r2SCAN+SOC predicts that Zr$_2$Ti$_2$Ru$_3$N$_7$ (space group R3m) ((0001) in-plane biaxial strain of -1.5%) has a density of states within about 0.4 eV of the Fermi level of 0.337 states/eV per atom. GFN1-xTB (tight binding) gives NbSe$_2$ (space group P6$_3$/mmc) (ε_[1$\bar{1}$00] = -1.5%, uniaxial) a density of states within about 0.4 eV of the Fermi level of 0.992 states/eV per atom, an energy relative to the unstrained cell of 0.705 meV/atom and a uniaxial stress, positive in tension of -0.956 GPa.